First-principles data

With r2SCAN meta-GGA, we obtain for an O atom (bonded to 1 Ga and 3 Zn; 3.93 Å from the defect) at interstitial H (charge -1; as a hydroxyl; nearest metals Ga at 2.4 Å, Ga at 2.5 Å, Zn at 2.5 Å, Ga at 2.7 Å and Ga at 2.9 Å) in amorphous ternary oxide containing gallium and zinc in a mole ratio of 1 to 1 (remark: not checked against measurements; a learned potential made the glass; metals trap two of the electrons, and in HSE06 such forms are almost never as stable as charge +1; includes a lasting rearrangement of the glass; without the cell's charged background, about 0.2 eV higher per unit of positive charge; with the core hole its sign may differ) an initial-state O 1s core-level binding energy shift relative to the O average in the defect-free film of -0.21 eV and an initial-state O 1s core-level shift (CLS) from the same atom's binding energy in the pristine structure of 0.03 eV.

Calculations on the reaction Ti(N(CH3)2)2Cl* + AlH(CH3)2Cl* → Ti(N(CH3)2)2(CH3)Cl* + AlH(CH3)Cl* on Al-terminated γ-TiAl(110) with harmonic transition-state theory on rev-vdW-DF2 (remark: this method missed its lab check on barriers; a bond is so stretched that an adsorbate may be little more than its pieces; a lower path, on which other bonds change too, may exist; the barrier may be far too high, as the path may not begin at the reactant's lowest pose) yield a log10 of the forward rate constant in s⁻¹ at 200 °C, per site at unit coverages of -4.2, a log10 of the forward rate constant in s⁻¹ at 300 °C, per site at unit coverages of -1.3 and a log10 of the forward rate constant in s⁻¹ at 400 °C, per site at unit coverages of 0.7.

Calculations on gaseous PPhCl2 (name: dichloro(phenyl)phosphine) with PBE0-D3(BJ)//ωB97X-D3(BJ) (remark: not checked against measurements) yield a vertical ionization potential of 9.24 eV, a first adiabatic ionization energy of 8.41 eV, an electron affinity (vertical) of 0.23 eV, an adiabatic EA of 1.16 eV and a vertical detachment energy of the anion of 3.48 eV.

With r2SCAN-D4//ωB97X-D3(BJ), we obtain for the gas-phase reaction CH3C(O)OH + Si(NH2)4 → NH3 + Si(NH2)3(OC(O)(CH3)) (second reactant: a molecular model of an amino group; surface modeled: silicon nitride) (remark: not checked against measurements) a ΔH_rxn at 298 K of -46.6 kJ/mol.

With RPBE//r2SCAN+rVV10, we obtain for the reaction SiH4(g) → SiH3* + H* (dissociative adsorption; SiH3 goes to the Ge rest atom and H to the Ge adatom) at an adatom and the nearest rest atom (bare Ge and bare Ge) on clean Ge(111)-(2×2) with adatoms (1.66 nm² cell) (remark: r2SCAN+rVV10 missed its lab check on barriers) a forward reaction barrier from the adsorbed state of 1.00 eV, a ΔETS with reactants at infinite separation as reference of 1.14 eV, a ΔE‡_rev of 1.37 eV and an overall reaction barrier, maximum energy rise from any state to a subsequent state of 1.14 eV.

With transition-state theory with Eckart tunneling on ωB97M-V//ωB97X-D3(BJ), we obtain for the gas-phase reaction SiCl(CH3)3 + cyclo[NHSiH2NHSiH2] → Si(CH3)3(NHSiH2NHSiH2Cl) (second reactant: a molecular model of a silazane ring of two Si; surface modeled: silicon nitride) (remark: not checked against measurements; a structure keeps a stray imaginary mode) a log10 of the per-collision reaction probability at 100 °C in the high-pressure limit of -18.8, a log10 of the per-collision reaction probability at 200 °C in the high-pressure limit of -16.1, a log10 of the per-collision reaction probability at 300 °C in the high-pressure limit of -14.4 and a log10 of the per-collision reaction probability at 400 °C in the high-pressure limit of -13.2.

Calculations on CCHCHCHCC* on Mo(111) with rev-vdW-DF2 yield a net charge of the adsorbed species by Bader analysis of -2.59 e, a work function shift on adsorption at 1 adsorbate per 1.2 nm² of -0.19 eV and a highest-frequency harmonic mode of the adsorbate of 3064 cm⁻¹.

Calculations on AlMe3 adsorbed on bare monoclinic WO3(001) (coverage 0.92 per nm², intact) with r2SCAN+rVV10 (remark: not checked against measurements; the gap nearly closes, so it's sensitive to the cell and method; at best metastable, as a reacted form is lower in r2SCAN+rVV10) yield an E_ads (vs. ½ Al2Me6) of -0.72 eV.

Calculations on a nitrogen atom occupying a carbon lattice site (NC) in 4H-silicon carbide (4H polytype, hexagonal (h) C site, charge +1, no free-carrier scattering, 1e20 defects/cm³) with PBEsol (partly with r2SCAN force constants) + T-matrix and Boltzmann transport (remark: the same calculation in r2SCAN missed its lab check on dopants that give free carriers; the defect's scattering is probably a little low) yield an average phonon-defect scattering rate at 2 THz due to force-constant changes only of 0.0029 ns⁻¹, an average phonon-defect scattering rate at 3 THz due to force-constant changes only of 0.016 ns⁻¹, an average phonon-defect scattering rate at 4 THz due to force-constant changes only of 0.060 ns⁻¹, an average phonon-defect scattering rate at 6 THz due to force-constant changes only of 0.38 ns⁻¹, an average phonon-defect scattering rate at 8 THz due to force-constant changes only of 2.1 ns⁻¹ and an average phonon-defect scattering rate at 12 THz due to force-constant changes only of 7.5 ns⁻¹.

Calculations on the reaction AlH3(N(CH3)3)* → AlH3* + N(CH3)3* on Al/Ni-terminated NiAl(110) precovered with 1.8 (Cp) per nm² (1.64 nm² cell) with r2SCAN+rVV10//rev-vdW-DF2 (remark: the same calculation in rev-vdW-DF2 missed its lab check on clean surfaces' barriers; only an estimate, as no saddle converged; the clean surface's cell may differ in width; the clean surface's value is doubtful) yield a transition-state energy relative to that on the clean surface, both referenced to the gas phase of 0.34 eV.

Calculations on a free-standing (110) film of 10 cation layers cut from zinc blende (F-43m) GaN (indexed on a 4.5 × 4.5 × 4.5 Å cell, bare) with r2SCAN+rVV10 (remark: this method missed its lab check) yield a cation layer 1–2 spacing change vs. bulk (layer 1 at surface, avg. of both sides) of -15.8 %, a cation layer 2–3 spacing change vs. bulk (layer 1 at surface, avg. of both sides) of 4.0 %, a cation layer 3–4 spacing change vs. bulk (layer 1 at surface, avg. of both sides) of -1.3 %, a cation layer 4–5 spacing change vs. bulk (layer 1 at surface, avg. of both sides) of 0.4 % and a cation layer 5–6 spacing change vs. bulk (layer 1 at surface, avg. of both sides) of -0.3 %.

Calculations on intermetallic WAl₄ (Cm) (r2SCAN structure, axes c < a < b) with HSE06 hybrid DFT yield an average Fermi velocity of 4.22 ×10⁵ m/s.

With rev-vdW-DF2, we obtain for Ag in place of one Al atom in the top plane of the Al(111) surface (remark: this method missed its lab check on pure metals) a substitution energy E_sub (Ag on the Al site, elemental solid reference states) of -0.10 eV and an energy change on moving the impurity to this site from an equivalent site 4.7 Å below the surface of -0.20 eV.

With r2SCAN+rVV10, we obtain for RuCp2 adsorbed on bare β-Si3N4(0001) (coverage 0.67 per nm², intact) (remark: partly dissociated, with a bond stretched by over 18%; the surface is metastable, as it has a lower form) a surface distortion energy of 1.99 eV, an adsorbate strain energy (distortion/interaction analysis) of 5.64 eV, an adsorbate-surface interaction energy E_int at the adsorbed geometry of -10.20 eV and a nonlocal vdW term of the adsorption energy of -0.72 eV.

Calculations on polar orthorhombic (Pca21) ZrO2 ((001) film at +2% biaxial strain, single domain, axis 1 the long one and 3 along the polarization as counted from fluorite) with DFT (PBEsol) (remark: not checked against measurements) yield an elastic stiffness coefficient c44 (Voigt notation) of 78 GPa, an elastic stiffness coefficient c55 (Voigt notation) of 67 GPa and an elastic stiffness coefficient c66 (Voigt notation) of 98 GPa.

Calculations on a Zn atom (bonded to 4 O; 3.03 Å from the defect) at an O vacancy holding one H (charge -1; as H on metal; the missing O was bonded to 3 In and 1 Ga; nearest metals In at 2.2 Å, In at 2.2 Å, Ga at 2.6 Å, In at 2.9 Å and In at 3.0 Å) in amorphous phase of In-Ga-Zn-O with 4:1:1 cation stoichiometry with LAK on r2SCAN geometries (remark: such values missed their lab check; a learned potential made the glass; metals trap two of the electrons, and in HSE06 such forms are almost never as stable as charge +1; includes a lasting rearrangement of the glass) yield a ⁶⁷Zn quadrupolar coupling constant C_Q of 20.7 MHz.